[HSE06] GaP, P-site O (O_P), charge 0, spin 1/2, about C3v symmetry, nucleus: P with 4 Ga at 2.35 to 2.39 Å, 4.42 Å from the atom with the most spin, mean of 6 alike (remark: the isotropic part lacks core polarization): smallest-magnitude principal value of the ³¹P hyperfine tensor = 1.96 MHz, ³¹P principal hyperfine coupling constant (intermediate in magnitude) = 2.12 MHz, strongest principal phosphorus-31 hyperfine coupling = 8.43 MHz
[HSE06] alpha-quartz SiO2, O-site F complexed with Si-site P (F_O–P_Si), charge +1, spin 1/2, about C1 symmetry, nucleus: P with 3 O at 1.53 to 1.55 Å, part of the defect and with the most spin (remark: this charge is never the stable one; the isotropic part lacks core polarization): smallest-magnitude principal value of the ³¹P hyperfine tensor = 2711 MHz, ³¹P principal hyperfine coupling constant (intermediate in magnitude) = 2712 MHz, strongest principal phosphorus-31 hyperfine coupling = 3265 MHz
[HSE06] InP, In vacancy (V_In), charge -1, spin 1, about C2v symmetry, nucleus: P with 4 In at 2.56 to 2.57 Å, 4.08 Å from the atom with the most spin, mean of 2 alike (remark: a lower, rearranged state exists; the ground state is unsure; the isotropic part lacks core polarization): smallest-magnitude principal value of the ³¹P hyperfine tensor = 7.28 MHz, ³¹P principal hyperfine coupling constant (intermediate in magnitude) = 7.60 MHz, strongest principal phosphorus-31 hyperfine coupling = 30.0 MHz